[WC] Hf2InGa (space group P4/mmm, #123): elastic constant C33 = 186.0 GPa, elastic constant C44 = 78.66 GPa, Poisson's ratio (Hill average) = 0.295, longitudinal speed of sound in a polycrystal = 4.074 km/s, transverse speed of sound in a polycrystal = 2.198 km/s, elastic Debye temperature = 271.8 K